We ran r2SCAN+rVV10 on a freestanding (001)-oriented tetragonal HfO₂ (P42/nmc) thin film with a thickness of 6 cation layers (indexed with a = 3.6 Å, b = 3.6 Å, c = 5.2 Å, (2×1) surface cell, unpassivated) (remark: not checked against measurements; it may have no barrier to the lower form; only metastable) and found that its surface stress component parallel to the 10.08 Å lattice vector (positive = tensile) is 1.38 N/m, its surface stress component perpendicular to the 10.08 Å axis (positive in tension) is 1.38 N/m and its shear surface stress abs(f12) (axis 1 along the 10.08 Å lattice vector) is 5.46 N/m.